formula  space group  system  theory  average volume per atom [Å³/atom]
Co3Ga  Pm-3m  -2% biaxial strain in the (001) plane  OFR2  11